First-principles data

Ru (elemental ruthenium) (P6₃/mmc, No. 194), cleavage through a sheet of P on Ru sites in the (0001) plane, P coverage 3.95 atoms nm⁻² or 1 per 4 primitive 1×1 cells, no net cell charge, cleavage through a 2.13 Å interlayer gap / r²SCAN (remark: not checked against measurements) / ideal work of separation to form two relaxed surfaces 4.62 J/m2
Cu (copper) (Fm3̄m, No. 225), cleavage through a sheet of Sn on Cu sites in the (111) plane, Sn coverage 4.52 atoms nm⁻² or 1 per 4 primitive 1×1 cells, no net cell charge, cleavage through a 2.06 Å interlayer gap / RPBE on rescaled r2SCAN geometries (remark: not checked against measurements) / ideal work of separation to form two relaxed surfaces 1.361 J/m2
HfO₂ (hafnium(IV) oxide) (P2₁/c, No. 14), cleavage on the (100) plane, baddeleyite form, cell edges a < b < c, 100° between a and c, bulk layer spacing 0.72 Å at the cut, each face ending in oxygen / r2SCAN+rVV10 on r2SCAN geometries (remark: not checked against measurements) / relaxed cleavage energy (sum over both faces, 1×1 cell) 4.38 J/m2 / rigid W_sep (both faces together, unrelaxed) 5.44 J/m2 / peak cohesive stress in unrelaxed cleavage, approximated by the stress at r2SCAN's peak-stress opening 42.2 GPa
NaCl (common salt) (Fm3̄m, No. 225), cleavage on the (211) plane, for a stepped cleave in a cell measuring 7.92 by 9.69 Å / r2SCAN+rVV10 on r2SCAN geometries (remark: not checked against measurements) / relaxed cleavage energy (sum over both faces, most stable structure found in r2SCAN) 1.087 J/m2
Al (aluminium) (Fm3̄m, No. 225), cleavage through a sheet of Ga on Al sites in the (111) plane, Ga coverage 3.63 atoms nm⁻² or 1 per 4 primitive 1×1 cells, no net cell charge, cleavage through a 2.30 Å interlayer gap / r²SCAN (remark: not checked against measurements) / ideal work of separation to form two relaxed surfaces 1.737 J/m2
PtAl2 (Fm-3m), cleavage on the (100) plane, fluorite-type structure, with a stepped cut in a cell of 4.17 × 8.34 Å / r²SCAN (remark: not checked against measurements) / relaxed cleavage energy (sum over both faces, most stable structure found in r2SCAN) 3.48 J/m2
TiN (titanium(III) nitride) (Fm3̄m, No. 225), cleavage on the (111) plane, separated into stepped faces in a 5.98 Å by 5.98 Å, 60° simulation cell / PBEsol on rescaled r2SCAN geometries (remark: not checked against measurements) / relaxed cleavage energy (sum over both faces, most stable structure found in r2SCAN) 5.90 J/m2
Si (elemental silicon) (Fd3̄m, No. 227), cleavage on the (100) plane, fracture between adjacent planes of atoms initially 1.36 Å apart / r2SCAN+rVV10 on r2SCAN geometries (remark: not checked against measurements) / relaxed cleavage energy (sum over both faces, 1×1 cell) 4.94 J/m2 / rigid W_sep (both faces together, unrelaxed) 5.12 J/m2 / peak cohesive stress in unrelaxed cleavage, approximated by the stress at r2SCAN's peak-stress opening 34.1 GPa
BaTiO3 (P4mm), cleavage on the (100) plane, tetragonal perovskite structure, cut between atomic planes 1.99 Å apart, with Ti and O outermost on one side and Ba and O on the other / r²SCAN (remark: not checked against measurements; in r2SCAN the structure is unstable, or nearly so, even before it's strained; may depend on the slab's thickness) / relaxed cleavage energy (sum over both faces, 1×1 cell) 2.24 J/m2 / rigid W_sep (both faces together, unrelaxed) 2.55 J/m2 / ideal work of separation per severed bond (no relaxation) 0.65 eV
Pt (platinum) (Fm3̄m, No. 225), cleavage through a sheet of interstitial H in the (111) plane, H coverage 3.72 atoms nm⁻² or 1 per 4 primitive 1×1 cells, no net cell charge, cleavage through a 2.27 Å interlayer gap / r²SCAN (remark: not checked against measurements; a lower, probably false magnetic state was set aside) / ideal work of separation to form two relaxed surfaces 2.70 J/m2
Co (cobalt metal) (P6₃/mmc, No. 194), cleavage through a sheet of Be on Co sites in the (0001) plane, Be coverage 4.78 atoms nm⁻² or 1 per 4 primitive 1×1 cells, no net cell charge, cleavage through a 1.98 Å interlayer gap / r2SCAN on rescaled PBEsol geometries (remark: not checked against measurements) / ideal work of separation to form two relaxed surfaces 4.31 J/m2
LiF (Fm-3m), cleavage on the (110) plane, cut between atomic planes 1.41 Å apart, with Li and F outermost on both sides / r²SCAN (remark: not checked against measurements) / relaxed cleavage energy (sum over both faces, 1×1 cell) 1.903 J/m2 / rigid W_sep (both faces together, unrelaxed) 2.10 J/m2 / maximum traction under rigid separation 15.1 GPa / opening displacement at peak traction 0.6 Å / ideal work of separation per severed bond (no relaxation) 0.37 eV
Ag (metallic silver) (Fm3̄m, No. 225), cleavage on the (111) plane, fracture between adjacent planes of atoms initially 2.37 Å apart / r²SCAN (remark: not checked against measurements) / relaxed cleavage energy (sum over both faces, 1×1 cell) 1.838 J/m2 / rigid W_sep (both faces together, unrelaxed) 1.841 J/m2 / maximum traction under rigid separation 12.0 GPa / opening displacement at peak traction 0.51 Å / ideal work of separation per severed bond (no relaxation) 0.28 eV
FeAl (iron monoaluminide) (Pm3̄m, No. 221), cleavage on the (100) plane, fracture surfaces ending in Fe and Al layers respectively, originally 1.42 Å apart / r2SCAN+rVV10 on r2SCAN geometries (remark: not checked against measurements) / relaxed cleavage energy (sum over both faces, 1×1 cell) 6.50 J/m2 / rigid W_sep (both faces together, unrelaxed) 6.83 J/m2 / peak cohesive stress in unrelaxed cleavage, approximated by the stress at r2SCAN's peak-stress opening 38.8 GPa
ZrC (zirconium(IV) carbide) (Fm3̄m, No. 225), cleavage on the (100) plane, separated between two adjacent mixed Zr–C layers, originally 2.36 Å apart / r²SCAN (remark: not checked against measurements) / relaxed cleavage energy (sum over both faces, 1×1 cell) 3.43 J/m2 / rigid W_sep (both faces together, unrelaxed) 3.58 J/m2 / maximum traction under rigid separation 26.8 GPa / opening displacement at peak traction 0.49 Å / ideal work of separation per severed bond (no relaxation) 1.24 eV
Au (Fm-3m), cleavage through a sheet of In on Au sites in the (111) plane, 3.39 In per nm² or 1 per 4 primitive cells of the plane, neutral cell, cut between atomic planes 2.38 Å apart / r2SCAN+rVV10 on r2SCAN geometries (remark: not checked against measurements) / ideal work of separation to form two relaxed surfaces 2.11 J/m2
NiAl (nickel monoaluminide) (Pm3̄m, No. 221), cleavage on the (111) plane, fracture surfaces ending in Ni and Al layers respectively, originally 0.83 Å apart / r2SCAN+rVV10 on r2SCAN geometries (remark: not checked against measurements) / relaxed cleavage energy (sum over both faces, 1×1 cell) 5.00 J/m2 / rigid W_sep (both faces together, unrelaxed) 5.34 J/m2 / peak cohesive stress in unrelaxed cleavage, approximated by the stress at r2SCAN's peak-stress opening 30.6 GPa
Rh (elemental rhodium) (Fm3̄m, No. 225), cleavage through a sheet of Li on Rh sites in the (111) plane, Li coverage 4.0 atoms nm⁻² or 1 per 4 primitive 1×1 cells, no net cell charge, cleavage through a 2.19 Å interlayer gap / PBEsol on rescaled r2SCAN geometries (remark: not checked against measurements; may be of another magnetic state) / ideal work of separation to form two relaxed surfaces 4.62 J/m2
Ir (iridium) (Fm3̄m, No. 225), cleavage on the (310) plane, fracture between adjacent planes of atoms initially 0.61 Å apart / r2SCAN+rVV10 on r2SCAN geometries (remark: not checked against measurements) / relaxed cleavage energy (sum over both faces, 1×1 cell) 7.57 J/m2 / rigid W_sep (both faces together, unrelaxed) 8.04 J/m2 / peak cohesive stress in unrelaxed cleavage, approximated by the stress at r2SCAN's peak-stress opening 46.0 GPa
TiC (titanium(IV) carbide) (Fm3̄m, No. 225), cleavage on the (311) plane, fracture surfaces ending in C and Ti layers respectively, originally 0.65 Å apart / r²SCAN (remark: not checked against measurements; may depend on the slab's thickness; r2SCAN probably overstates the clean faces' magnetism) / relaxed cleavage energy (sum over both faces, 1×1 cell) 6.27 J/m2
RuSi (ruthenium monosilicide) (Pm3̄m, No. 221), cleavage on the (111) plane, fracture surfaces ending in Ru and Si layers respectively, originally 0.84 Å apart / RPBE on rescaled r2SCAN geometries (remark: not checked against measurements) / relaxed cleavage energy (sum over both faces, 1×1 cell) 3.61 J/m2 / rigid W_sep (both faces together, unrelaxed) 4.13 J/m2 / peak cohesive stress in unrelaxed cleavage, approximated by the stress at r2SCAN's peak-stress opening 28.3 GPa
BN (boron nitride) (P6₃/mmc, No. 194), cleavage on the (10-10) plane, hexagonal layer structure, separated at a 1.44 Å interplanar gap, each half ending in B and N atoms / r2SCAN+rVV10 (remark: not checked against measurements) / relaxed cleavage energy (sum over both faces, 1×1 cell) 4.13 J/m2 / rigid W_sep (both faces together, unrelaxed) 12.53 J/m2 / maximum traction under rigid separation 97.0 GPa / opening displacement at peak traction 0.45 Å / ideal work of separation per severed bond (no relaxation) 6.38 eV
MgO (Fm-3m), cleavage on the (211) plane, with a stepped cut in a cell of 5.93 × 7.27 Å / r²SCAN (remark: not checked against measurements) / relaxed cleavage energy (sum over both faces, most stable structure found in r2SCAN) 4.60 J/m2
InAs (indium monoarsenide) (F4̄3m, No. 216), cleavage on the (110) plane, separated between two adjacent mixed In–As layers, originally 2.16 Å apart / r2SCAN+rVV10 on r2SCAN geometries (remark: not checked against measurements) / relaxed cleavage energy (sum over both faces, 1×1 cell) 1.377 J/m2 / rigid W_sep (both faces together, unrelaxed) 2.18 J/m2 / peak cohesive stress in unrelaxed cleavage, approximated by the stress at r2SCAN's peak-stress opening 13.0 GPa